Calculated properties

compound & space group & case & functional & remark & result \\
\hline
LaNi2PC & Cmcm & on the lattice of LaNi2PN & PBEsol+DMFT & - & maximum long-time d-shell magnetic moment in the paramagnetic phase 0.074 μ_B; max. d-shell μ$_{inst}$ 1.060 μ_B; quasiparticle mass enhancement 1/Z 1.217 \\
GeO$_3$Zn & Amm2, #38 & - & PBEsol & - & formation energy -1.58 eV/atom \\
Na2AgPO4 & I-42m & - & MACE-MPA-0 (machine-learned potential) & - & minimum optical phonon frequency ω$_{min}$ at the Γ point (imaginary modes negative) 47.73 cm-1 \\
MgO$_2$Sn & I4mm, #107 & ε$_{biax}$ = +0.5% in the (100) plane & rVV10 & without LO-TO splitting & highest-frequency Γ mode without LO–TO splitting 554 cm-1 \\